compound & case & method & remark & result \\
\hline
amorphous 1:3:6 indium-gallium-zinc oxide & O atom (neighbours Ga at 1.78 Å (which has 4 O), Zn at 1.96 Å (3 O), In at 2.12 Å (5 O); 2.52 Å from the defect) at an O vacancy with one H 2.4 Å away (charge -1; as H on metal; the missing O was bonded to 2 In, 1 Ga and 1 Zn; the metals nearest to the vacant site are In at 1.7 Å, Ga at 1.9 Å, Zn at 2.3 Å, In at 2.6 Å and Zn at 3.4 Å) & HSE06 on r2SCAN geometries & such values missed their lab check; a learned potential made the glass; it may ionize in a larger cell; metals trap two of the electrons, and in HSE06 such forms are almost never as stable as charge +1 & ¹⁷O quadrupolar coupling constant C_Q 5.17 MHz; quadrupole asymmetry parameter η 0.71 \\
amorphous In-Zn oxide (In:Zn = 1:1) & O atom (bonded to 2 In and 2 Zn; 3.40 Å from the defect) at an O vacancy holding one H (charge -1; as H on metal; the missing O was bonded to 1 In and 3 Zn; nearest metals Zn at 2.2 Å, Zn at 2.2 Å, Zn at 2.2 Å, In at 2.3 Å and Zn at 2.7 Å) & DFT (r2SCAN) & such values missed their lab check; a learned potential made the glass; it may ionize in a larger cell; metals trap two of the electrons, and in HSE06 such forms are almost never as stable as charge +1 & ¹⁷O quadrupolar coupling constant C_Q 2.91 MHz; quadrupole asymmetry parameter η 0.28 \\
amorphous Ga-Zn-O with Ga:Zn = 1:2 & O atom (bonded to 1 Ga and 3 Zn; 3.35 Å from the defect) at interstitial H (charge -1; as H on metal; nearest metals Zn at 1.6 Å, Zn at 1.7 Å, Zn at 2.0 Å, Zn at 2.7 Å and Zn at 3.4 Å) & DFT (r2SCAN) & such values missed their lab check; a learned potential made the glass; usually not the lowest form at this charge & ¹⁷O quadrupolar coupling constant C_Q 4.08 MHz; quadrupole asymmetry parameter η 0.71 \\
amorphous 2:1:3 indium-gallium-zinc oxide & O atom (bonded to 3 In and 1 Ga; 2.76 Å from the defect) at interstitial H (charge -1; as a hydroxyl; nearest metals Zn at 2.4 Å, Ga at 2.4 Å, In at 2.6 Å, In at 2.8 Å and Zn at 3.0 Å) & DFT (r2SCAN) & such values missed their lab check; a learned potential made the glass; metals trap two of the electrons, and in HSE06 such forms are almost never as stable as charge +1 & ¹⁷O quadrupolar coupling constant C_Q -3.11 MHz; quadrupole asymmetry parameter η 0.83 \\
amorphous In-Ga-O with In:Ga = 2:1 & O atom (bonded to 3 In and 1 Ga; 3.24 Å from the defect) at an O vacancy holding one H (charge +1; as H on metal; the missing O was bonded to 3 In and 1 Ga; nearest metals In at 2.2 Å, In at 2.2 Å, In at 2.2 Å, Ga at 2.3 Å and Ga at 4.0 Å) & DFT (r2SCAN) & such values missed their lab check; a learned potential made the glass & ¹⁷O quadrupolar coupling constant C_Q 2.03 MHz; quadrupole asymmetry parameter η 0.85 \\
amorphous 3:2:1 indium-gallium-zinc oxide & O atom (bonded to 2 In and 2 Ga at 1.88 to 2.34 Å), defect-free, melt-quenched sample 7 & HSE06 on r2SCAN geometries & such values missed their lab check; a learned potential made the glass & ¹⁷O quadrupolar coupling constant C_Q 3.19 MHz \\
amorphous In-Zn-O with In:Zn = 1:3 & O atom (bonded to 4 Zn at 1.97 to 2.00 Å), defect-free, melt-quenched sample 7 & HSE06 on r2SCAN geometries & such values missed their lab check; a learned potential made the glass & ¹⁷O quadrupolar coupling constant C_Q -2.13 MHz \\
amorphous 2:3:1 indium-gallium-zinc oxide & O atom (bonded to 1 In and 2 Ga; 3.37 Å from the defect) at interstitial H (charge -1; as H on metal; nearest metals Ga at 1.9 Å, In at 1.9 Å, Ga at 3.0 Å, Ga at 3.2 Å and Ga at 3.3 Å) & DFT (r2SCAN) & such values missed their lab check; a learned potential made the glass; usually not the lowest form at this charge & ¹⁷O quadrupolar coupling constant C_Q 5.43 MHz; quadrupole asymmetry parameter η 0.55 \\
amorphous 1:2:1 indium-gallium-zinc oxide & O atom (bonded to 2 In and 2 Ga at 1.92 to 2.52 Å), defect-free, melt-quenched sample 8 & HSE06 on r2SCAN geometries & such values missed their lab check; a learned potential made the glass & ¹⁷O quadrupolar coupling constant C_Q -4.13 MHz \\
amorphous Ga-Zn-O with Ga:Zn = 1:1 & O atom (bonded to 2 Ga and 1 Zn; 1.47 Å from the defect) at an O vacancy (charge +2; the missing O was bonded to 3 Ga; nearest metals Ga at 1.8 Å, Ga at 2.2 Å, Ga at 2.5 Å, Zn at 2.9 Å and Zn at 3.8 Å) & LAK on r2SCAN geometries & such values missed their lab check; a learned potential made the glass; includes a lasting rearrangement of the glass & ¹⁷O quadrupolar coupling constant C_Q -5.20 MHz \\
amorphous In-Ga-O with In:Ga = 3:1 & O atom (bonded to 3 In and 1 Ga at 1.83 to 2.55 Å), defect-free, melt-quenched sample 7 & HSE06 on r2SCAN geometries & such values missed their lab check; a learned potential made the glass & ¹⁷O quadrupolar coupling constant C_Q 2.94 MHz \\
amorphous In-Ga-Zn oxide (In:Ga:Zn = 1:4:1) & O atom (bonded to 1 In and 2 Ga; 3.91 Å from the defect) at an O vacancy (charge +2; the missing O was bonded to 2 Ga and 1 Zn; nearest metals Ga at 2.1 Å, Ga at 2.4 Å, Ga at 2.8 Å, Ga at 3.0 Å and Zn at 3.2 Å) & HSE06 on r2SCAN geometries & such values missed their lab check; a learned potential made the glass & ¹⁷O quadrupolar coupling constant C_Q 4.88 MHz \\
amorphous 1:1:2 indium-gallium-zinc oxide & O atom (bonded to 1 In, 1 Ga and 1 Zn; 2.88 Å from the defect) at an O vacancy (charge 0; the missing O was bonded to 1 Ga and 2 Zn; nearest metals Zn at 1.6 Å, Ga at 1.6 Å, Zn at 2.1 Å, Zn at 3.3 Å and Ga at 3.3 Å) & LAK on r2SCAN geometries & such values missed their lab check; a learned potential made the glass; includes a lasting rearrangement of the glass & ¹⁷O quadrupolar coupling constant C_Q 3.89 MHz \\
amorphous Ga-Zn-O with Ga:Zn = 5:1 & O atom (bonded to 3 Ga; 2.45 Å from the defect) at an O vacancy holding one H (charge +1; as H on metal; the missing O was bonded to 3 Ga; nearest metals Ga at 1.6 Å, Ga at 2.0 Å, Ga at 3.0 Å, Ga at 3.1 Å and Zn at 3.3 Å) & LAK on r2SCAN geometries & such values missed their lab check; a learned potential made the glass; includes a lasting rearrangement of the glass & ¹⁷O quadrupolar coupling constant C_Q 5.13 MHz \\
amorphous In-Zn-O with In:Zn = 1:5 & O atom (bonded to 4 Zn at 1.94 to 2.06 Å), defect-free, melt-quenched sample 4 & DFT (r2SCAN) & such values missed their lab check; a learned potential made the glass & ¹⁷O quadrupolar coupling constant C_Q -1.64 MHz; quadrupole asymmetry parameter η 0.63 \\
amorphous In-Ga-Zn oxide (In:Ga:Zn = 5:1:6) & O atom (bonded to 1 Ga and 2 Zn; 3.72 Å from the defect) at an O vacancy (charge 0; the missing O was bonded to 1 In and 3 Zn; nearest metals In at 1.8 Å, Zn at 1.9 Å, Zn at 2.1 Å, Zn at 2.7 Å and Zn at 3.7 Å) & DFT (r2SCAN) & such values missed their lab check; a learned potential made the glass & ¹⁷O quadrupolar coupling constant C_Q 3.86 MHz; quadrupole asymmetry parameter η 0.76 \\